Calculated properties

Within LAK ΔSCF on r²SCAN geometries, an In atom (neighbours O at 2.02, 2.10, 2.12, 2.14 and 2.43 Å; nearest metal Zn at 2.89 Å; 2.45 Å from the defect) at an O vacancy (charge +2; the missing O was bonded to 2 In and 1 Zn; nearest metals Zn at 2.0 Å, In at 2.5 Å, In at 2.6 Å, Zn at 2.8 Å and Zn at 3.0 Å) in a-InGaZnO4 obtained at a quenching rate of 270 K ps⁻¹ (remark: not checked against measurements; a learned potential made the glass; includes a lasting rearrangement of the glass; without the cell's charged background, about 0.2 eV higher per unit of positive charge) is found to have an In 3d core-level shift (CLS) from the mean In binding energy in the pristine film of 0.16 eV.
Within HSE06 ΔSCF on r²SCAN geometries, an In atom (neighbours O at 2.03, 2.06, 2.06 and 2.11 Å; nearest metal Zn at 3.15 Å; 2.37 Å from the defect) at an O vacancy (charge +2; the missing O was bonded to 3 In and 1 Ga; nearest metals In at 2.2 Å, In at 2.4 Å, Ga at 2.6 Å, In at 2.8 Å and In at 3.8 Å) in amorphous oxide with a metal composition of In:Ga:Zn = 4:1:1 (remark: not checked against measurements; a learned potential made the glass; without the cell's charged background, about 0.2 eV higher per unit of positive charge) is found to have an In 3d core-level shift (CLS) from the mean In binding energy in the pristine film of 0.92 eV.